Simulation summary

* Cu4In2SbSn (Pm): mBEEF (remark: doubtful: it includes the strain energy of another functional's geometry) formation energy 0.01 eV/atom